First-principles data

Calculations on CrBi3As (No. 4) with r2SCAN+rVV10 yield a maximum atomic magnetic moment μ_max of 2.88 μB, a magnetization of 0.00 T, an abs(P(EF)) of 2 % and a FM stabilisation energy against the most favourable competing order of -51 meV per magnetic atom.
Calculations on BeB2O4 (1 0 2) (No. 33) with r²SCAN (remark: may be polar) yield a surface energy γ of 1.5 J/m^2.
Calculations on BaTiS3 (No. 62) with r2SCANh yield a magnetization M of 0.0 Bohr magnetons per atom.
Calculations on Ru2P2S (No. 60) with r2SCAN+rVV10 yield a magnetization M of 0.0 Bohr magnetons per atom.
With r2SCAN+rVV10, we obtain for MgBeS2 (No. 122) an average volume per atom of 18 A^3/atom.
With r²SCAN, we obtain for MnSi (No. 63) a calculated band-gap energy of 0.0 eV. In the lab, MnSi (P213) shows a band gap of 0 eV (a metal, no gap).
Calculations on K3Tm(PO4)2 (No. 11) with G0W0@r2SCAN (remark: 4f levels left out) yield a minimum direct G0W0 band gap (r2SCAN starting point) of 8.65 eV and a difference between the direct and fundamental band gaps (G0W0 from r2SCAN) of 0.05 eV.
Calculations on AlWO5 (No. 113) with r2SCAN+rVV10 yield a ρ of 6.16 g cm⁻³, an energy above the convex hull of competing phases of 49 meV atom⁻¹ and a cohesive energy of 6.26 eV per atom.
Calculations on NaCaVO4 (Cmcm) with r²SCAN yield a magnetization M of 0.0 Bohr magnetons per atom.
Calculations on AgBiRuO4 (No. 53) with r2SCAN+rVV10 yield a magnetization M of 0.0 Bohr magnetons per atom.
With r²SCAN, we obtain for Mg2AsN3 (1 1 0) (No. 36) a surface energy γ of 1.7 J/m^2.
With r²SCAN, we obtain for RuIrO3 (P-1) a magnetization M of 0.0 Bohr magnetons per atom.